{"compound": "intralayer interstitial B in free-standing monolayer PtSe2 (1T phase)", "method": "rev-vdW-DF2", "remark": "not checked against measurements", "binding energy of the free neutral atom to the sheet (positive if bound) [eV]": 4.95}
{"compound": "Si adsorbed on free-standing monolayer 1T-HfS2", "method": "rev-vdW-DF2", "remark": "depends on the cell's size; a carrier spreads over the cell; not checked against measurements", "binding energy of the free neutral atom to the sheet (positive if bound) [eV]": 2.73}
{"compound": "an adatom of F on the S face on free-standing monolayer WSSe (Janus 2H)", "method": "r²SCAN+rVV10", "remark": "not checked against measurements", "binding energy of the free neutral atom to the sheet (positive if bound) [eV]": 1.38}
{"compound": "Cs adsorbed on free-standing single-layer h-BN", "method": "r²SCAN+rVV10", "remark": "the electrons may not be bound; not checked against measurements", "binding energy of the free neutral atom to the sheet (positive if bound) [eV]": 0.25}
{"compound": "isolated arsenic adatom on an unsupported 2H-MoS2 monolayer", "method": "rev-vdW-DF2", "remark": "the same atoms are lower as another defect; not checked against measurements", "binding energy of the free neutral atom to the sheet (positive if bound) [eV]": 0.65}
{"compound": "Nb atom at an interstitial site inside a suspended 2H-WSe2 monolayer", "method": "rev-vdW-DF2", "remark": "the same atoms are lower as another defect; not checked against measurements", "binding energy of the free neutral atom to the sheet (positive if bound) [eV]": 2.69}
{"compound": "Al atom at an interstitial site inside a suspended 2H-MoSe2 monolayer", "method": "rev-vdW-DF2", "remark": "the same atoms are lower as another defect; not checked against measurements", "binding energy of the free neutral atom to the sheet (positive if bound) [eV]": -0.43}
{"compound": "in-layer N interstitial in free-standing InSe monolayer", "method": "rev-vdW-DF2", "remark": "not checked against measurements", "binding energy of the free neutral atom to the sheet (positive if bound) [eV]": 2.47}
{"compound": "In adsorbed on free-standing monolayer 1T-HfSe2", "method": "rev-vdW-DF2", "remark": "depends on the cell's size; not checked against measurements", "binding energy of the free neutral atom to the sheet (positive if bound) [eV]": 2.27}
{"compound": "isolated gallium adatom on an unsupported 2H-MoTe2 monolayer", "method": "HSE", "remark": "not checked against measurements", "binding energy of the free neutral atom to the sheet (positive if bound) [eV]": 1.21}